{"formula": "K2TaSbO6", "sg": "P4/mmm", "xc": "PBE", "volume [Å³ per atom]": 13.0}